DFT results

Pt$_{4}$Mg$_{3}$In$_{5}$ in #215 | WC (remark: doubtful: it includes the strain energy of another functional's geometry) | excess enthalpy over a mechanical mixture of Fm$\bar{3}$m PtIn$_{2}$ and Fm$\bar{3}$m PtMg$_{2}$: -33.94 meV per atom
PtMgIn in F-43m | PBEsol (remark: doubtful) | excess enthalpy over a mechanical mixture of Fm$\bar{3}$m PtIn$_{2}$ and Fm$\bar{3}$m PtMg$_{2}$: -48.06 meV per atom